HSE06-D3(BJ)//r2SCAN+rVV10 with a CCSD(T) cluster correction gives the etch step (*O)2SiF2 + HF(g) + HF(g) → (*O)SiF3 + *OH + HF(g) (HF breaking the Si-O back bond, with a second HF as the proton's relay; once the site has reacted with 1 HF) on α-cristobalite SiO2(101) with 4.9 NH2 per nm² (1.63 nm² cell) (remark: not checked against measurements; a better way to the gas may need less; the surface is metastable, as it has a lower form) an E_des of the gaseous product of 0.40 eV.
HSE06-D3(BJ)//r2SCAN+rVV10 gives the etch step (*Si)2(*SiH)Si• + Br2(g) → (*Si)2(*SiH)SiBr + Br(g) (the dangling bond taking Br from Br2) on Si(100)-(2×1), with one H on each dimer atom (1.18 nm² cell) (remark: not checked against measurements; its electronic state is in doubt) an E_des of the gaseous product of 0.51 eV.
HSE06-D3(BJ)//r2SCAN+rVV10 predicts that the etch step (*N)2(*NH)Si(OH) + H2O(g) + H2O(g) → (*N)(*NH)Si(OH)2 + *NH + H2O(g) (H2O breaking the Si-N back bond (to *N), with a second H2O as the proton's relay) on β-Si3N4(0001) surface with 6.0 OH groups and 6.0 NH groups per nm² (1.50 nm² cell) (remark: not checked against measurements; a better way to the gas may need less; the surface is metastable, as it has a lower form) has an E_des of the gaseous product of 0.42 eV.